{"formula": "cesium dibromoiodide", "sg": "R-3m, #166", "case": "(11-20) face, 9.6-Å-thick slab", "xc": "r²SCAN", "E_surf [J/m^2]": 0.09}
{"formula": "Nb4Ni", "sg": "Fmmm", "case": "(010) surface, 4.3 Å film", "xc": "GGA-PBEsol", "E_surf [J/m^2]": 2.37}
{"formula": "Ag2BInS4", "sg": "I-4, #82", "case": "(100) face, 8.3-Å-thick slab", "xc": "GGA-PBEsol", "E_surf [J/m^2]": 0.69}
{"formula": "MgSc2Zn", "sg": "P4/mmm, #123", "case": "(110) face, 9.4-Å-thick slab", "xc": "optB86b-vdW", "remark": "doubtful: it includes the strain energy of another functional's geometry", "E_surf [J/m^2]": 1.34}
{"formula": "Cu2NiRh", "sg": "R-3m, #166", "case": "(11-20) face, 3.9-Å-thick slab", "xc": "GGA-PBEsol", "E_surf [J/m^2]": 2.31}
{"formula": "Ca2GeS4", "sg": "Fddd, #70", "case": "(001) face, 7.5-Å-thick slab", "xc": "HSE", "E_surf [J/m^2]": 0.37}
{"formula": "Ti2WAl", "sg": "P4/mmm", "case": "(110) surface, 9.1 Å film", "xc": "optB88-vdW", "remark": "doubtful: it includes the strain energy of another functional's geometry", "E_surf [J/m^2]": 2.31}
{"formula": "Ba5In4Mg4", "sg": "C2/m, #12", "case": "(101) face, 14.1-Å-thick slab", "xc": "AM05", "remark": "doubtful: it includes the strain energy of another functional's geometry", "E_surf [J/m^2]": 0.71}